DFT results

PBEsol predicts that a N_O center (next to 3 Mg and 1 Zn) in Mg₂Zn₃O₅ (magnesium zinc oxide) (#44) (20% N) (remark: doubtful: the moment doesn't fit the electron count, so bands are partly filled on this k-mesh) has a total magnetization of the cell of 0.714 μB and a maximum local spin moment of 0.353 μB.
HSEsol gives a Ga_Hf center (site 1 of 2) in HfSeS (#156) (1 in 8) (remark: doubtful) a total magnetization of the cell of 0.000 μB and a maximum local spin moment of 0.000 μB.
LDA gives a neutral Sb vacancy in PbSbO2Br (I4mm) (25-atom cell) (remark: doubtful) a total magnetization of the cell of 0.001 μB and a maximum local spin moment of 0.000 μB.
r²SCAN+rVV10 gives a neutral Ni-on-Zr antisite in AuBe5-type ZrNi5 (F-43m) (24-atom cell) a total magnetization of the cell of 9.685 μB and a maximum local spin moment of 0.940 μB.
PBEsol predicts that a Se_As center in K₃As (potassium arsenide) (#194) (1 in 6) (remark: doubtful: the moment doesn't fit the electron count, so bands are partly filled on this k-mesh) has a total magnetization of the cell of 0.745 μB and a maximum local spin moment of 0.015 μB.
PBEsol+D3 predicts that a Sb_Te center (site 4 of 4) in a sheet of Ga₃Te₂Se (1 in 12) (remark: doubtful) has a total magnetization of the cell of 0.400 μB and a maximum local spin moment of 0.057 μB.
PBE predicts that a neutral V_Ga center (site 1 of 3) in Ga₇Te₁₀ (gallium telluride) (#155) (34-atom cell) has a total magnetization of the cell of 1 μB and a maximum local spin moment of 0.050 μB.
PBE+D3(BJ) gives a neutral V_Se center in Hf₂S₃Se (#156) (24-atom cell) (remark: doubtful: the moment doesn't fit the electron count, so bands are partly filled on this k-mesh) a total magnetization of the cell of 0.672 μB and a maximum local spin moment of 0.048 μB.
PBE gives a neutral Cuᵢ center in AgFeMo₂O₈ (silver iron molybdenum oxide) (#3) (24-atom cell) (remark: not the ground state) a total magnetization of the cell of 9 μB and a maximum local spin moment of 3.440 μB.
revTPSS gives a Ta_W center (site 1 of 2) in SrCaW₂O₈ (strontium calcium tungsten oxide) (#82) (1 in 4) a total magnetization of the cell of 1 μB and a maximum local spin moment of 0.165 μB.
r2SCAN gives a neutral V_Br center in rutile-type calcium bromide (24-atom cell) a total magnetization of the cell of 0.999 μB and a maximum local spin moment of 0.048 μB.
PBE predicts that a Ga_Sn center (site 2 of 3) in HfSn₃O₈ (hafnium tin oxide) (#47) (1 in 6) has a total magnetization of the cell of 0.915 μB and a maximum local spin moment of 0.137 μB.
PBEsol gives a neutral B_S center (site 1 of 4) in BaB₂S₄ (#9) (28-atom cell) a total magnetization of the cell of 1 μB and a maximum local spin moment of 0.250 μB.
PBE predicts that Ga substituting for Pb (site 2 of 4) in PbSiC2 (P3m1) (8.33% Ga) (remark: doubtful) has a total magnetization of the cell of 0.242 μB and a maximum local spin moment of 0.029 μB.
PBE predicts that a neutral Sc vacancy in ScAlO3 (R3c) (40-atom cell) has a total magnetization of the cell of 3 μB and a maximum local spin moment of 0.393 μB.
rev-vdW-DF2 gives an Al_Sn center in cotunnite-type tin(II) chloride (12.5% Al) a total magnetization of the cell of 1 μB and a maximum local spin moment of 0.202 μB.
revTPSS predicts that a N_O center (site 3 of 3) in SrHfO₃ (strontium hafnate) (#63) (8.33% N) has a total magnetization of the cell of 1 μB and a maximum local spin moment of 0.510 μB.
PBE gives a neutral V_Ga center (site 1 of 2) in InGa₂AlO₆ (indium gallium aluminum oxide) (#146) (40-atom cell) a total magnetization of the cell of 3 μB and a maximum local spin moment of 0.470 μB.
HSEsol gives a neutral V_N center (site 4 of 6) in AlGaB₄N₆ (#8) (36-atom cell) (remark: doubtful) a total magnetization of the cell of 0.250 μB and a maximum local spin moment of 0.032 μB.
PBEsol gives a C_N center (4-fold site) in AlBN₂ (#6) (1 in 16) a total magnetization of the cell of 0.999 μB and a maximum local spin moment of 0.269 μB.
PBE predicts that an As_S center in CdI2-type hafnium disulphide (under -1% of biaxial strain in the (0001) plane, 1 in 18) (remark: doubtful) has a total magnetization of the cell of 0.333 μB and a maximum local spin moment of 0.151 μB.
PBEsol gives an Au_Co center in CoAl₂O₄ (cobalt aluminum oxide) (#227) (1 in 4) (remark: doubtful: the moment doesn't fit the electron count, so bands are partly filled on this k-mesh) a total magnetization of the cell of 2.535 μB and a maximum local spin moment of 2.571 μB.
PBE0 predicts that Cl substituting for O (next to 2 Ge and 1 Si) in SnGe2SiO8 (C2/m) (12.5% Cl) (remark: doubtful) has a total magnetization of the cell of 0.036 μB and a maximum local spin moment of 0.016 μB.
vdW-DF predicts that a Sb_Se center (site 2 of 2) in NaPt₂Se₃ (sodium platinum selenide) (#186) (1 in 12) (remark: doubtful) has a total magnetization of the cell of 0.317 μB and a maximum local spin moment of 0.075 μB.
PBEsol predicts that a Pt_Co center in AlCo intermetallic (#187) (1 in 18) (remark: doubtful) has a total magnetization of the cell of 8.887 μB.
PBE+D3(BJ) predicts that Cl substituting for Se in MoSSe (P-6m2) (1 in 8) (remark: doubtful) has a total magnetization of the cell of 0.220 μB and a maximum local spin moment of 0.045 μB.
WC predicts that a neutral V_N center (next to 1 Ge and 3 Si) in SnGeSi₄N₈ (#160) (28-atom cell) (remark: doubtful) has a total magnetization of the cell of 0.141 μB and a maximum local spin moment of 0.011 μB.
PBEsol predicts that a neutral Fᵢ center in LaAgF₄ (lanthanum silver fluoride) (#166) (24-atom cell) (remark: doubtful) has a total magnetization of the cell of 1 μB and a maximum local spin moment of 0.265 μB.
r2SCAN gives In substituting for Sn (site 2 of 3) in SnWO5 (Cm) (1 in 6) a total magnetization of the cell of 1 μB and a maximum local spin moment of 0.827 μB.
PBEsol gives a Co_Mg center (4-fold site) in AlMg₂N₂I (#119) (1 in 10) a total magnetization of the cell of 3 μB and a maximum local spin moment of 2.292 μB.
r²SCAN+D3(BJ) predicts that Nb substituting for Mo (site 1 of 4) in Mo4S3Se5 (P3m1) (1 in 12) (remark: doubtful) has a total magnetization of the cell of 0.153 μB and a maximum local spin moment of 0.043 μB.
LDA gives a neutral V_Rh center in MgZnRh₄O₈ (magnesium zinc rhodium oxide) (#216) (28-atom cell) (remark: doubtful) a total magnetization of the cell of 0.002 μB and a maximum local spin moment of 0.000 μB.